r2SCAN ΔSCF on HSE06 geometries predicts that a Si atom (bonded to 4 O at 1.62 to 1.65 Å; 3.9 Å from the defect's centre; 2.3 Å into the amorphous SiO2 from the interface) at interstitial H (charge +1; 5.4 Å into the amorphous SiO2 from the interface) in a stack of model structure 2 for the SiO$_{2}$-on-Si(001) system (remark: atoms' shifts narrowly missed their lab check; one small model of the interface; the frozen core made Si's shifts 12% too large in test molecules; includes this model's interface dipole) has a ΔE$_{B}$(Si 2p) referenced to the mean E$_{B}$ inside the Si without the defect of 5.12 eV.